Computed values

compound	case	functional	remark	result
shorted ferroelectric capacitor of (001)-oriented HfO$_{2}$ (space group Pca2_1) with SrO-terminated SrVO$_{3}$(001) electrodes	8 cation planes thick, cubic perovskite SrVO3 strained to fit the film, abrupt single-domain model, polarization counted from cubic fluorite	RPBE on r2SCAN+rVV10 geometries	the same calculation in HSE06 missed its lab check; the electrode is strained by up to 7.2%; sensitive to spin	electron barrier (interface that the polarization points away from) 1.91 eV; electron barrier (interface that the polarization points toward) 2.45 eV; hole barrier (interface that the polarization points away from) 2.71 eV; hole barrier (interface that the polarization points toward) 2.18 eV
short-circuited SrMoO$_{3}$/PbZr$_{0.5}$Ti$_{0.5}$O$_{3}$/SrMoO$_{3}$ (001) capacitor with a tetragonal P4mm film and SrO-terminated electrodes	17 cation planes thick, ending in (Zr,Ti)O2, ordered alloy, cubic perovskite SrMoO3 strained to fit the film, abrupt single-domain model	RPBE on r2SCAN+rVV10 geometries	the same calculation in HSE06 missed its lab check; carriers spilled into the film in r2SCAN+rVV10, so barriers and fields reflect a pinned band edge, not the interface	electron barrier (interface that the polarization points away from) 1.14 eV; electron barrier (interface that the polarization points toward) -0.49 eV; hole barrier (interface that the polarization points away from) 1.37 eV; hole barrier (interface that the polarization points toward) 3.01 eV
a shorted capacitor of polar (Pca21) Hf0.5Zr0.5O2 (001) between Ti-ended TiN(111) electrodes	8 cation planes thick, ordered alloy, rock-salt TiN strained to fit the film, abrupt single-domain model, polarization counted from cubic fluorite, with 1/2 O removed for each outermost cation at its top interface, polarized toward the top interface	r2SCAN+rVV10	the same calculation in HSE06 missed its lab check; the film became distorted at an interface	electron barrier (interface that the polarization points away from) 0.85 eV; electron barrier (interface that the polarization points toward) 0.64 eV; hole barrier (interface that the polarization points away from) 3.73 eV; hole barrier (interface that the polarization points toward) 3.95 eV
VN(110)/FE-Hf$_{0.5}$Zr$_{0.5}$O$_{2}$(001) (Pca2_1)/VN(110) junction at zero bias (short circuit)	8 cation planes thick, ordered alloy, rock-salt VN strained to fit the film, single domain, polarization counted from cubic fluorite	r2SCAN+rVV10	the same calculation in HSE06 missed its lab check; the electrode is strained by up to 6.4%; an electrode reconstructed; an interface reacted	electron barrier (interface that the polarization points away from) 1.91 eV; electron barrier (interface that the polarization points toward) 1.58 eV; hole barrier (interface that the polarization points away from) 2.71 eV; hole barrier (interface that the polarization points toward) 3.04 eV
zero-bias junction of FE Hf$_{0.5}$Zr$_{0.5}$O$_{2}$(001) (Pca2_1) with Mo-terminated MoN(0001) on both sides	8-cation-plane slab with ordered cations, MoN in the NiAs structure epitaxially strained to the slab, atomically abrupt contacts, no domain walls, zero of polarization at cubic fluorite	HSE06 band edges on the r2SCAN+rVV10 line-up	this method missed its lab check; the electrode is strained by up to 8.1%	electron barrier (interface that the polarization points away from) 1.78 eV; electron barrier (interface that the polarization points toward) 2.52 eV; hole barrier (interface that the polarization points away from) 4.00 eV; hole barrier (interface that the polarization points toward) 3.25 eV
FE Hf$_{0.5}$Zr$_{0.5}$O$_{2}$(111) (Pca2_1) between (111)-oriented vanadium plates with no voltage across them	6 cation layers thick, ordered alloy, bcc V strained to match the film, abrupt interfaces, single domain, polarization referenced to cubic fluorite	spin-polarized r2SCAN+rVV10 on geometries relaxed without spin	the same calculation in HSE06 missed its lab check; an electrode reconstructed	electron barrier (interface that the polarization points away from) 0.92 eV; electron barrier (interface that the polarization points toward) 1.12 eV; hole barrier (interface that the polarization points away from) 3.66 eV; hole barrier (interface that the polarization points toward) 3.45 eV
Pd(111)/w-ZnO(0001)/Pd(111) capacitor in short circuit	thickness = 8 cation planes, misfit strain applied to the fcc Pd electrodes, abrupt interfaces and a single domain assumed	LDA on r2SCAN+rVV10 geometries	the same calculation in HSE06 missed its lab check; sensitive to spin; a band edge is near the Fermi level in r2SCAN+rVV10, so carriers may spill into the film	electron barrier (interface that the polarization points away from) -0.14 eV; electron barrier (interface that the polarization points toward) 0.02 eV; hole barrier (interface that the polarization points away from) 0.89 eV; hole barrier (interface that the polarization points toward) 0.73 eV
metal-ferroelectric-metal stack of (001)-oriented P4mm KNbO$_{3}$ and Rh(001) electrodes at zero bias	17 cation planes thick, ending in KO, fcc Rh strained to fit the film, abrupt single-domain model	PBEsol on r2SCAN+rVV10 geometries	the same calculation in HSE06 missed its lab check; a band edge is near the Fermi level in r2SCAN+rVV10, so carriers may spill into the film	electron barrier (interface that the polarization points away from) 0.59 eV; electron barrier (interface that the polarization points toward) 0.03 eV; hole barrier (interface that the polarization points away from) 0.95 eV; hole barrier (interface that the polarization points toward) 1.51 eV
short-circuited SrRuO$_{3}$/BaTiO$_{3}$/SrRuO$_{3}$ (001) capacitor with a tetragonal P4mm film and SrO-terminated electrodes	17 cation planes thick, ending in TiO2, cubic perovskite SrRuO3 strained to fit the film, abrupt single-domain model, with Al in place of all the outermost cations at its top interface, polarized toward the top interface	PBEsol on r2SCAN+rVV10 geometries	the same calculation in HSE06 missed its lab check; sensitive to spin	electron barrier (interface that the polarization points away from) 0.99 eV; electron barrier (interface that the polarization points toward) 0.97 eV; hole barrier (interface that the polarization points away from) 0.84 eV; hole barrier (interface that the polarization points toward) 0.86 eV
zero-bias junction of w-Al$_{0.67}$Sc$_{0.33}$N(0001) with Ti-terminated TiN(111) on both sides	10 cation layers thick, ordered alloy with minority cations in zigzag chains, rock-salt TiN strained to match the film, abrupt interfaces, single domain	PBEsol with a finer k-mesh on r2SCAN+rVV10 geometries	the same calculation in HSE06 missed its lab check; the electrode is strained by up to 5.6%	electron barrier (interface that the polarization points away from) 0.51 eV; electron barrier (interface that the polarization points toward) 1.51 eV; hole barrier (interface that the polarization points away from) 2.38 eV; hole barrier (interface that the polarization points toward) 1.39 eV
a shorted capacitor of wurtzite AlN (0001) between Mo-ended MoN(0001) electrodes	8 cation planes thick, NiAs-type MoN strained to fit the film, abrupt single-domain model	LDA on r2SCAN+rVV10 geometries	the same calculation in HSE06 missed its lab check	electron barrier (interface that the polarization points away from) 2.10 eV; electron barrier (interface that the polarization points toward) 2.72 eV; hole barrier (interface that the polarization points away from) 2.24 eV; hole barrier (interface that the polarization points toward) 1.62 eV
a shorted capacitor of tetragonal (P4mm) BaTiO3 (001) between Rh-ended RhAl(001) electrodes	17 cation planes thick, ending in BaO, CsCl-type RhAl strained to fit the film, abrupt single-domain model	LDA on r2SCAN+rVV10 geometries	the same calculation in HSE06 missed its lab check; the electrode is strained by up to 5.7%; a band edge may be pinned at the Fermi level	electron barrier (interface that the polarization points away from) 0.28 eV; electron barrier (interface that the polarization points toward) 0.33 eV; hole barrier (interface that the polarization points away from) 1.50 eV; hole barrier (interface that the polarization points toward) 1.45 eV
a shorted capacitor of tetragonal (P4mm) PbTiO3 (001) between Pt(001) electrodes	21 cation planes thick, ending in TiO2, fcc Pt strained to fit the film, abrupt single-domain model	TASK on r2SCAN+rVV10 geometries	the same calculation in HSE06 missed its lab check	electron barrier (interface that the polarization points away from) 1.12 eV; electron barrier (interface that the polarization points toward) 0.58 eV; hole barrier (interface that the polarization points away from) 1.42 eV; hole barrier (interface that the polarization points toward) 1.96 eV
zero-bias junction of FE HfO$_{2}$(001) (Pca2_1) with N-terminated ZrN(111) on both sides	monodomain film of 8 cation layers, rocksalt ZrN electrodes strained to the film lattice, sharp interfaces, P relative to cubic fluorite	LDA on r2SCAN+rVV10 geometries	the same calculation in HSE06 missed its lab check; the electrode is strained by up to 6.9%; an electrode reconstructed	electron barrier (interface that the polarization points away from) 2.26 eV; electron barrier (interface that the polarization points toward) 3.37 eV; hole barrier (interface that the polarization points away from) 2.11 eV; hole barrier (interface that the polarization points toward) 1.01 eV
t-BaTiO$_{3}$(001) (space group P4mm) between Ir-terminated IrAl(001) electrodes in short circuit	16 cation planes thick, ending in TiO2 below and BaO above, CsCl-type IrAl strained to fit the film, abrupt single-domain model, polarized away from the top interface	r2SCAN+rVV10	the same calculation in HSE06 missed its lab check; the electrode is strained by up to 6.2%; carriers spilled into the film in r2SCAN+rVV10, so barriers and fields reflect a pinned band edge, not the interface	electron barrier (interface that the polarization points away from) -0.22 eV; electron barrier (interface that the polarization points toward) -0.11 eV; hole barrier (interface that the polarization points away from) 2.44 eV; hole barrier (interface that the polarization points toward) 2.33 eV
metal-ferroelectric-metal stack of (001)-oriented P4mm BaTiO$_{3}$ and Cr(001) electrodes at zero bias	16 cation planes thick, ending in TiO2 below and BaO above, bcc Cr strained to fit the film, single domain, polarized away from the top interface	r2SCAN+rVV10	the same calculation in HSE06 missed its lab check; an interface reacted; carriers spilled into the film in r2SCAN+rVV10, so barriers and fields reflect a pinned band edge, not the interface	electron barrier (interface that the polarization points away from) -0.44 eV; electron barrier (interface that the polarization points toward) 0.01 eV; hole barrier (interface that the polarization points away from) 2.67 eV; hole barrier (interface that the polarization points toward) 2.23 eV
a shorted capacitor of tetragonal (P42/nmc) HfO2 (100) between W(110) electrodes	8 cation planes thick, clamped to the polar phase's lattice, pseudocubic indices, fourfold axis in the plane along the polar phase's long axis, bcc W strained to fit the film, abrupt single-domain model	LDA on r2SCAN+rVV10 geometries	the same calculation in HSE06 missed its lab check	electron barrier (mean of both interfaces) 1.06 eV; hole barrier (mean of both interfaces) 3.37 eV
a shorted capacitor of tetragonal (P4mm) BaTiO3 (001) between Pt(001) electrodes	21 cation planes thick, ending in BaO, fcc Pt strained to fit the film, abrupt single-domain model	RPBE on r2SCAN+rVV10 geometries	the same calculation in HSE06 missed its lab check	electron barrier (interface that the polarization points away from) 0.51 eV; electron barrier (interface that the polarization points toward) 0.92 eV; hole barrier (interface that the polarization points away from) 1.40 eV; hole barrier (interface that the polarization points toward) 1.00 eV
a shorted capacitor of polar (Pca21) ZrO2 (001) between Mo(110) electrodes	8 cation planes thick, bcc Mo strained to fit the film, abrupt single-domain model, polarization counted from cubic fluorite	PBEsol with a finer k-mesh on r2SCAN+rVV10 geometries	the same calculation in HSE06 missed its lab check	electron barrier (interface that the polarization points away from) 1.25 eV; electron barrier (interface that the polarization points toward) 1.07 eV; hole barrier (interface that the polarization points away from) 2.60 eV; hole barrier (interface that the polarization points toward) 2.77 eV
wurtzite Al$_{0.67}$Sc$_{0.33}$N(0001) capacitor with Re(0001) electrodes under short-circuit boundary conditions	hcp rhenium contacts strained to fit a film 8 cation layers thick, ordered alloy with the less common cation in zigzag chains, sharp interfaces, single polarization domain	PBEsol in Quantum ESPRESSO on r2SCAN+rVV10 geometries	the same calculation in HSE06 missed its lab check	electron barrier (interface that the polarization points away from) 0.95 eV; electron barrier (interface that the polarization points toward) 1.07 eV; hole barrier (interface that the polarization points away from) 1.90 eV; hole barrier (interface that the polarization points toward) 1.78 eV
t-KNbO$_{3}$(001) (space group P4mm) between TiN(001) electrodes in short circuit	17 cation planes thick, ending in KO, rock-salt TiN strained to fit the film, abrupt single-domain model, polarity named as it started	PBEsol with a finer k-mesh on r2SCAN+rVV10 geometries	the same calculation in HSE06 missed its lab check; the electrode is strained by up to 6.0%; the film lost most of its polarization as it relaxed; carriers spilled into the film in r2SCAN+rVV10, so barriers and fields reflect a pinned band edge, not the interface; rough, as the potential in the film isn't linear	electron barrier (interface that the polarization points away from) -0.43 eV; electron barrier (interface that the polarization points toward) -0.46 eV; hole barrier (interface that the polarization points away from) 1.95 eV; hole barrier (interface that the polarization points toward) 1.98 eV
orthorhombic (Pca2_1) Hf$_{0.5}$Zr$_{0.5}$O$_{2}$(111) ferroelectric capacitor with Ru(0001) electrodes at zero bias	6 cation planes thick, ordered alloy, hcp Ru strained to fit the film, abrupt single-domain model, polarization counted from cubic fluorite, with 1/2 O removed and 1/2 F added for each outermost cation at its top interface, polarized toward the top interface	LDA on r2SCAN+rVV10 geometries	the same calculation in HSE06 missed its lab check	electron barrier (interface that the polarization points away from) 1.46 eV; electron barrier (interface that the polarization points toward) 1.55 eV; hole barrier (interface that the polarization points away from) 2.48 eV; hole barrier (interface that the polarization points toward) 2.39 eV
orthorhombic (Pca2_1) Hf$_{0.5}$Zr$_{0.5}$O$_{2}$(001) ferroelectric capacitor with W(110) electrodes at zero bias	10 cation layers thick, ordered alloy, bcc W strained to match the film, abrupt interfaces, single domain, polarization referenced to cubic fluorite	r2SCAN+rVV10	the same calculation in HSE06 missed its lab check	electron barrier (interface that the polarization points away from) 1.55 eV; electron barrier (interface that the polarization points toward) 1.92 eV; hole barrier (interface that the polarization points away from) 3.06 eV; hole barrier (interface that the polarization points toward) 2.68 eV
short-circuited SrNbO$_{3}$/KNbO$_{3}$/SrNbO$_{3}$ (001) capacitor with a tetragonal P4mm film and SrO-terminated electrodes	ferroelectric thickness 17 cation layers, NbO$_{2}$ terminal planes, cubic perovskite SrNbO$_{3}$ contacts strained to match the film, ideally abrupt interfaces, one domain	RPBE on r2SCAN+rVV10 geometries	the same calculation in HSE06 missed its lab check; sensitive to the k-mesh; carriers spilled into the film in r2SCAN+rVV10, so barriers and fields reflect a pinned band edge, not the interface; rough, as the potential in the film isn't linear	electron barrier (interface that the polarization points away from) -0.50 eV; electron barrier (interface that the polarization points toward) -0.40 eV; hole barrier (interface that the polarization points away from) 2.12 eV; hole barrier (interface that the polarization points toward) 2.02 eV
wurtzite GaN(0001) capacitor with N-terminated WN(0001) electrodes under short-circuit boundary conditions	8 cation layers thick, NiAs-type WN strained to match the film, abrupt interfaces, single domain	self-consistent HSE06 on r2SCAN+rVV10 geometries	the same calculation in HSE06 missed its lab check; an electrode reconstructed; in GaN, electron barriers came out too high and hole barriers too low; a hybrid is unreliable in the metal	electron barrier (interface that the polarization points away from) 2.24 eV; electron barrier (interface that the polarization points toward) 2.35 eV; hole barrier (interface that the polarization points away from) 1.03 eV; hole barrier (interface that the polarization points toward) 0.92 eV
metal-ferroelectric-metal stack of (001)-oriented P4mm KNbO$_{3}$ and Ag(001) electrodes at zero bias	17 cation planes thick, ending in NbO2, fcc Ag strained to fit the film, abrupt single-domain model, polarity named as it started	RPBE on r2SCAN+rVV10 geometries	the same calculation in HSE06 missed its lab check; the film lost most of its polarization as it relaxed; sensitive to the k-mesh; carriers spilled into the film in r2SCAN+rVV10, so barriers and fields reflect a pinned band edge, not the interface; rough, as the potential in the film isn't linear	electron barrier (interface that the polarization points away from) -0.49 eV; electron barrier (interface that the polarization points toward) -0.45 eV; hole barrier (interface that the polarization points away from) 2.09 eV; hole barrier (interface that the polarization points toward) 2.05 eV
a shorted capacitor of polar (Pca21) Hf0.5Zr0.5O2 (001) between Ir(111) electrodes	8 cation planes thick, ordered alloy, fcc Ir strained to fit the film, abrupt single-domain model, polarization counted from cubic fluorite	r2SCAN+rVV10	the same calculation in HSE06 missed its lab check; the electrode is strained by up to 6.7%	electron barrier (interface that the polarization points away from) 2.86 eV; electron barrier (interface that the polarization points toward) 2.97 eV; hole barrier (interface that the polarization points away from) 1.77 eV; hole barrier (interface that the polarization points toward) 1.66 eV
zero-bias junction of FE ZrO$_{2}$(111) (Pca2_1) with Mo-terminated MoN(0001) on both sides	MFM stack with abrupt interfaces, single-domain FE of 6 cation layers, NiAs-type MoN strained to the FE lattice, P counted from nonpolar cubic fluorite	PBEsol on r2SCAN+rVV10 geometries	the same calculation in HSE06 missed its lab check; the film became distorted at an interface	electron barrier (interface that the polarization points away from) 1.06 eV; electron barrier (interface that the polarization points toward) 0.87 eV; hole barrier (interface that the polarization points away from) 2.77 eV; hole barrier (interface that the polarization points toward) 2.95 eV
zero-bias junction of w-Al$_{0.67}$Sc$_{0.33}$N(0001) with Hf-terminated HfN(111) on both sides	8 cation layers thick, ordered alloy with minority cations in zigzag chains, rock-salt HfN strained to match the film, abrupt interfaces, single domain	HSE06 band edges on the r2SCAN+rVV10 line-up	this method missed its lab check; a band edge is near the Fermi level in r2SCAN+rVV10, so carriers may spill into the film	electron barrier (interface that the polarization points away from) 1.03 eV; electron barrier (interface that the polarization points toward) 0.57 eV; hole barrier (interface that the polarization points away from) 3.06 eV; hole barrier (interface that the polarization points toward) 3.52 eV
wurtzite Al$_{0.67}$Sc$_{0.33}$N(0001) capacitor with Hf(0001) electrodes under short-circuit boundary conditions	monodomain film with 8 cation planes, chemically ordered with the minority cation in zigzag chains, lattice mismatch taken up by straining the hcp Hf	spin-polarized r2SCAN+rVV10 on geometries relaxed without spin	the same calculation in HSE06 missed its lab check; an interface reacted; a band edge is near the Fermi level in r2SCAN+rVV10, so carriers may spill into the film	electron barrier (interface that the polarization points away from) 0.17 eV; electron barrier (interface that the polarization points toward) 0.85 eV; hole barrier (interface that the polarization points away from) 3.03 eV; hole barrier (interface that the polarization points toward) 2.35 eV
a shorted capacitor of polar (Pca21) Hf0.5Zr0.5O2 (001) between Mo(110) electrodes	8 cation planes thick, ordered alloy, bcc Mo strained to fit the film, abrupt single-domain model, polarization counted from cubic fluorite, with 1/2 O removed for each outermost cation at its top interface, polarized toward the top interface	PBEsol with a finer k-mesh on r2SCAN+rVV10 geometries	the same calculation in HSE06 missed its lab check	electron barrier (interface that the polarization points away from) 1.36 eV; electron barrier (interface that the polarization points toward) 0.79 eV; hole barrier (interface that the polarization points away from) 2.68 eV; hole barrier (interface that the polarization points toward) 3.24 eV
zero-bias junction of w-Zn$_{0.67}$Mg$_{0.33}$O(0001) with Ta-terminated TaN(111) on both sides	8 cation layers thick, ordered alloy with zigzag minority-cation chains, rock-salt TaN strained to match the film, single domain	r2SCAN+rVV10	the same calculation in HSE06 missed its lab check; an interface reacted; carriers spilled into the film in r2SCAN+rVV10, so barriers and fields reflect a pinned band edge, not the interface	electron barrier (interface that the polarization points away from) 0.06 eV; electron barrier (interface that the polarization points toward) -0.40 eV; hole barrier (interface that the polarization points away from) 2.09 eV; hole barrier (interface that the polarization points toward) 2.55 eV